Q: What does DFT-HSE06 give for the vacancy–Si complex (Va_O–Si_Hf) in monoclinic HfO2 (space group #14) (charge -1, spin 1/2, on the O site with 3 Hf at a mean 2.08 Å, about C1 symmetry, nucleus: Si with 2 O at 1.70 to 1.74 Å and 1 Hf at 2.75 Å, part of the defect and with the most spin) (remark: the isotropic part lacks core polarization)?
A: The Fermi-contact hyperfine coupling a for silicon-29 is -792 MHz and the b(²⁹Si) (A∥ = a + 2b) is -63.6 MHz.

Task: estimate the DFT-r2SCAN result for the H–C complex (H_i–C_O) in α-quartz SiO2 (space group #154) (charge +1, C1 symmetry, atom: the defect's H, with 1 C as neighbours).
Answer: ωE (stiffest axis, all other atoms clamped) 3000 1/cm, Einstein wavenumber along the intermediate principal axis (all other atoms fixed) 973 1/cm and lowest vibrational wavenumber from the single-atom partial Hessian (all other atoms frozen) 619 1/cm

Task: estimate the HSE06 on r2SCAN geometries result for an added lanthanum atom in amorphous SiOₓ at x = 1.5 (charge +3, Fermi level at mid-gap, mean over cells' lowest sites) (remark: not checked against measurements; the glass is a bond-switching model; the glass settled further in some cells).
Answer: E_sol vs. isolated La atom -1.80 eV

Task: estimate the r2SCAN+rVV10 result for P21/c monoclinic HfO2 with cation-site Ta (12.5%) and anion-site N (6.25%) (stress-free, one quasi-random Hf28Ta4O60N4 cell).
Answer: cell angle beta 99.4 ° and cell volume per cation 34.01 Å3

Task: estimate the optB88-vdW//rev-vdW-DF2 result for the reaction Mo(CH3NCH2)(N(CH3)2)* → Mo(N(CH3)2)* + CH3NCH2* on Mo(321) (remark: the same calculation in rev-vdW-DF2 missed its lab check).
Answer: ETS − EIS, with the adsorbed reactant as initial state 0.79 eV

Q: What does PBEsol on r2SCAN+rVV10 geometries give for a free-standing (001) film of 6 cation layers cut from anatase (I41/amd) TiO2 (in-plane lattice relaxed, with areas as cut, bare) (remark: not checked against measurements)?
A: The surface energy (mean of both faces) is 0.84 J/m2 and the absolute vacuum-level difference between the two surfaces is 0.00 eV.

Task: estimate the r2SCAN+rVV10 result for the band of the bend of OH bonded to Si (the highest in wavenumber of 3 such; 2 modes per cell) on amorphous Si2N2O with 1.7 NH2, 3.4 OH and 3.4 NH per nm² (1.2 nm² cell) (remark: such values missed their lab check in r2SCAN+rVV10; one small patch, and a learned potential made the glass).
Answer: harmonic band position averaged over modes with intensities as weights 1012 1/cm

Task: estimate the RPBE ΔSCF on r2SCAN+rVV10 geometries result for a surface Ru atom (bonded to 6 Al and 4 Ru, and to N of the adsorbate; 0.2 Å above the adsorbate-free surface's top heavy atom) beside intact adsorbed NMe3 on clean RuAl(110) slab (coverage 1.00 per nm²) (remark: its lab check passed, but had no case like this; its calibration, in a metal, may not carry over).
Answer: Ru 3d5/2 BE (vs. EF, one-point calibration to experiment) 278.87 eV

Task: estimate the r2SCAN+rVV10 result for a 6-atom Mo cluster on β-Si3N4(10-10) with 4.5 NH2 and 4.5 NH per nm² (lowest flat-lying form) (remark: a lower flat form between the capping groups may have been missed).
Answer: minimum intra-cluster Mo-Mo bond length 2.14 angstrom, shortest interatomic distance to N in the surface 2.26 angstrom, Bader charge transfer from the cluster to the support (positive when the cluster loses electrons) 0.14 e, total Hirshfeld spin moment of the cluster 0.1 μB and E_adh (vs. isolated cluster at its as-adsorbed geometry, positive if bound) 3.86 eV

Task: estimate the r2SCAN+rVV10 result for polar orthorhombic (Pca21) ZrO2 with Sc on 12.5% of the cation sites and F on 6.25% of the anion sites (stress-free, one quasi-random Zr28Sc4O60F4 cell).
Answer: effective coordination number of Sc 6.9, average bond length lav of Sc 2.150 angstrom, effective coordination number of Zr 6.7, average bond length lav of Zr 2.142 angstrom, effective coordination number of O 3.4 and average bond length lav of O 2.139 angstrom

Task: estimate the r2SCAN+rVV10 result for the band of the twist of CH2 bonded to C and Si (mixed with the rock of CH3 bonded to C; the higher in wavenumber of 2 such; one mode per cell) at the reacting site after the step Si-H* + Si(nPr)Cl3 → Si-Si(nPr)Cl2* + HCl on H–Si(100)(2×1) with one Si–H bond per dimer atom (1.2 nm² cell) (remark: the product may have lower forms).
Answer: weight of the assigned motion in the band 36 %

Task: estimate the r2SCAN on r2SCAN+rVV10 geometries result for a Si atom (bonded to 2 H and 2 I, and to O of the surface) of intact adsorbed SiH2I2 on amorphous InGaZnO4 with 6.9 OH groups/nm² (coverage 0.86 per nm²) (remark: one small patch, and a learned potential made the glass; the surface is metastable, as it has a lower form; at best metastable, as a reacted form is lower).
Answer: Bader charge on Si in the ground state 2.46 e, q_Bader(Si) with the core hole (hole charge included) 1.40 e and adsorbate Bader electron gain in the core-hole state (overstates charge transfer) 0.26

Task: estimate the HSE06-D3(BJ)//r2SCAN+rVV10 result for the ligand transfer O* + NbCl5 → O-NbCl4* + Cl*, which hands Cl to a top Zr atom (originally bonded to 6 O) on pristine monoclinic ZrO2(-111) (1.33 nm² cell) (remark: not checked against measurements; a higher saddle may lie on the way).
Answer: Ea from the adsorbed state 0.33 eV, energy of the TS referenced to the separated reactants -3.38 eV and reverse reaction barrier 0.74 eV

Task: estimate the optB88-vdW//r2SCAN+rVV10 result for the reaction Hf(NMe2)4 → C8H23HfN4* + H* (by C-H scission; Hf(NMe2)4 = tetrakis(dimethylamido)hafnium) at a full inhibitor layer of thiophene (bound by thiophene → C4H3S* + ½ H2; 4.7 per nm²) on Cu(111) (clean surface) (1.48 nm² cell) (remark: not checked against measurements; a product has no bond to the surface, and might desorb; the inhibitors move aside, over an unknown barrier).
Answer: reaction energy before product desorption, relative to the separated reactants 0.63 eV

Q: What does harmonic transition-state theory on optB88-vdW//rev-vdW-DF2 give for SiHCl2* → SiHCl* + Cl* on the Si-terminated NbSi2(10-12) surface (remark: the same calculation in rev-vdW-DF2 missed its lab check on barriers)?
A: The log10 of the forward rate constant in s⁻¹ at 200 °C is 10.1, the log10 of the forward rate constant in s⁻¹ at 300 °C is 10.5, the log10 of the forward rate constant in s⁻¹ at 400 °C is 10.8 and the common logarithm of the rate constant of the back reaction in s⁻¹ per site, at 300 °C and unit coverages is 5.9.

Task: estimate the transition-state theory on rev-vdW-DF2//r2SCAN+rVV10 result for the reaction Ru(chd)(CO)3 → Ru(chd)(CO)2* + CO* (Ru(chd)(CO)3 = tricarbonyl(1,3-cyclohexadiene)ruthenium) at a full inhibitor layer of butanal (bound by butanal → C4H7O* + ½ H2; 5.6 per nm²) on TiN (100), bare (1.78 nm² cell, gas at 10 Pa) (remark: not checked against measurements; a structure isn't fully relaxed; from a constrained structure, not a true saddle; its electronic state is in doubt; with estimated vibrations).
Answer: log10 k_fwd (k_fwd in s⁻¹, adsorbed reactant) at 250 °C -42.2

Task: estimate the detailed balance with unit sticking on rev-vdW-DF2 result for Hacac adsorbed on Al-terminated θ-CuAl2(001) (Hacac: acetylacetone (enol)) (remark: this method missed its lab check on binding energies).
Answer: log10(k_des/s⁻¹) at 200 °C -1.3, log10(k_des/s⁻¹) at 300 °C 2.3 and log10(k_des/s⁻¹) at 400 °C 4.8

Q: What does RPBE//rev-vdW-DF2 give for IrO3 adsorbed on Ir(211) (remark: the same calculation in rev-vdW-DF2 missed its lab check)?
A: The adsorption energy E_ads (negative = bound) is -2.98 eV and the formation energy E_f with respect to solid iridium and gaseous H2O and H2 is 3.00 eV.

Q: What does a collision-limit estimate on ωB97M(2)//PBE0-D3(BJ) give for the gas-phase reaction Li(nacnac) → Li + nacnac (nacnac: N,N'-dimethyl-2,4-pentanediiminato) (remark: not checked against measurements)?
A: The log10(k∞,max/s⁻¹) at 200 °C is -25.6, the log10(k∞,max/s⁻¹) at 300 °C is -18.1 and the log10(k∞,max/s⁻¹) at 400 °C is -12.8.

Task: estimate the DFT (LDA) result for a 5-layer stack of BN in Ab Bc Ca Ab Bc stacking (sites lettered from the bottom, anions in capitals) (remark: not checked against measurements).
Answer: Δz between the facing atomic planes of layers 1 and 2 (bottom layer = 1) 3.228 angstrom, Δz between the facing atomic planes of layers 2 and 3 (bottom layer = 1) 3.233 angstrom, Δz between the facing atomic planes of layers 3 and 4 (bottom layer = 1) 3.233 angstrom and Δz between the facing atomic planes of layers 4 and 5 (bottom layer = 1) 3.228 angstrom

Task: estimate the r2SCAN+rVV10 result for a free-standing β-Ga2O3 (-201) slab (C2/m phase) with 6 cation layers (indexed on a 12.2 × 3.0 × 5.8 Å cell, 2×1 cell, with 4 H2O taken up on each face per 45 Å² cell) (remark: this method missed its lab check).
Answer: surface energy (mean of both faces, relative to the crystal and free H2O at 0 K) -0.62 J/m2 and energy of adsorption on the initially bare film, per H2O (negative when energetically favoured) -1.337 eV

Task: estimate the rev-vdW-DF2 result for the N(CH3)2* → CH3NCH2* + H* step on the Si-terminated RhSi(011) slab (MnP prototype, axes b < a < c).
Answer: d(C–H) at the transition state for the bond being cleaved 1.67 angstrom, ν_imag of the transition state (magnitude, slab frozen) 655 1/cm, transition-state net Bader charge of the adsorbate -0.74 e and ΔZPE‡ (forward) -0.13 eV

Task: estimate the DFT-PBEsol result for the perovskite polymorph of SrTiO3 ((111) film clamped to the lattice of SrIrO3, space group Cc, pseudocubic axes a ≤ b ≤ c) (remark: the same calculation in PBEsol on the r2SCAN+rVV10 structure missed its lab check; its symmetry isn't settled).
Answer: ε∞,aa 5.99, high-frequency dielectric constant along b 6.06 and ε∞ (E ∥ c) 6.06

Task: estimate the PBE0-D3(BJ) result for the gas-phase reaction NiBr2 + H2 → NiHBr + HBr (remark: not checked against measurements).
Answer: ΔH_298K for the reaction 149.0 kJ mol⁻¹ and ΔS of reaction at T = 298 K and p = 1 bar 43 J/(mol K)